[HSE06 on r2SCAN geometries] amorphous InGaZnO4, O atom (bonded to 1 In, 1 Ga and 2 Zn; 3.45 Å from the defect) at an O vacancy (charge +2; the missing O was bonded to 1 In, 1 Ga and 1 Zn; nearest metals In at 2.1 Å, Zn at 2.2 Å, Ga at 2.4 Å, Zn at 2.9 Å and Zn at 3.0 Å) (remark: such values missed their lab check; a learned potential made the glass; the sign means little, as η is near 1): quadrupole coupling C_Q of ¹⁷O = 1.08 MHz
[LAK on r2SCAN geometries] amorphous In-Ga oxide (In:Ga = 2:1), O atom (bonded to 3 In and 1 Ga at 1.94 to 2.34 Å), defect-free, quenched sample 1 (remark: such values missed their lab check; a learned potential made the glass): quadrupole coupling C_Q of ¹⁷O = 2.39 MHz
[HSE06 on r2SCAN geometries] amorphous multicomponent oxide with In, Ga and Zn cations in a mole ratio of 1:2:1, O atom (bonded to 2 In and 1 Ga; 2.73 Å from the defect) at interstitial H (charge -1; as H on metal; nearest metals In at 1.8 Å, In at 2.6 Å, In at 3.2 Å, In at 3.4 Å and Ga at 3.4 Å) (remark: such values missed their lab check; a learned potential made the glass; usually not the lowest form at this charge): quadrupole coupling C_Q of ¹⁷O = 4.98 MHz
[DFT (r2SCAN)] amorphous Ga-Zn oxide (Ga:Zn = 1:1), O atom (bonded to 1 Ga and 3 Zn; 3.51 Å from the defect) at interstitial H (charge +1; as a hydroxyl; nearest metals Ga at 2.3 Å, Zn at 2.3 Å, Ga at 2.4 Å, Ga at 2.6 Å and Zn at 2.8 Å) (remark: such values missed their lab check; a learned potential made the glass): quadrupole coupling C_Q of ¹⁷O = 2.96 MHz, field-gradient asymmetry η = 0.75
[DFT (r2SCAN)] amorphous In-Ga-Zn oxide (In:Ga:Zn = 2:1:1), O atom (bonded to 2 In, 1 Ga and 1 Zn; 3.60 Å from the defect) at an O vacancy (charge +2; the missing O was bonded to 2 In, 1 Ga and 1 Zn; nearest metals Zn at 2.2 Å, Ga at 2.4 Å, In at 2.4 Å, In at 2.6 Å and Zn at 3.5 Å) (remark: such values missed their lab check; a learned potential made the glass; the sign means little, as η is near 1): quadrupole coupling C_Q of ¹⁷O = -2.16 MHz, field-gradient asymmetry η = 0.94
[HSE06 on r2SCAN geometries] amorphous multicomponent oxide with In, Ga and Zn cations in a mole ratio of 1:1:2, O atom (bonded to 1 In, 1 Ga and 2 Zn at 1.93 to 2.15 Å), defect-free, quenched sample 6 (remark: such values missed their lab check; a learned potential made the glass): quadrupole coupling C_Q of ¹⁷O = -2.68 MHz
[DFT (r2SCAN)] amorphous multicomponent oxide with In, Ga and Zn cations in a mole ratio of 2:1:2, O atom (bonded to 1 In and 3 Zn; 3.80 Å from the defect) at interstitial H (charge +1; as a hydroxyl; nearest metals Ga at 2.4 Å, In at 2.4 Å, In at 2.7 Å, Zn at 2.8 Å and Zn at 3.0 Å) (remark: such values missed their lab check; a learned potential made the glass): quadrupole coupling C_Q of ¹⁷O = 2.66 MHz, field-gradient asymmetry η = 0.77